Simulation summary

Compound, Symmetry, Method, Interband ε2 (3 eV), Interband ε2 (5 eV)
Ti₃GaC, Pmmm, r2SCAN, 15, 11
HfZrNb₂, Cmm2, r2SCAN, 15, 13
Ba3Mg8Ag3, Immm, r2SCAN, 5.5, 2.3
Ni₈Si₂P, C2/m, r2SCAN, 12, 8.0